DFT results

HSE06 run on O interstitial adjacent to the Ga-terminated GaAs(001)/Al2O3 interface, 8.1 Å into the GaAs from interface 2, the lower cation-terminated (001) face of GaAs against Al2O3, bonded to 1 As + 1 Ga at charge 0, bonded to 4 Ga at charge -2 (remark: one site in one model; a metastable level; this method missed its lab check) finished: thermodynamic charge transition level ε(-1/-2) referenced to the GaAs valence band maximum = 0.21 eV, distance below the GaAs CBM of the Fermi level at which charge states -1 and -2 have equal formation energy = 1.04 eV, -1/-2 CTL referenced to the VBM of amorphous Al2O3 = 3.01 eV, EC − Et (-1/-2, a-Al2O3) = 2.43 eV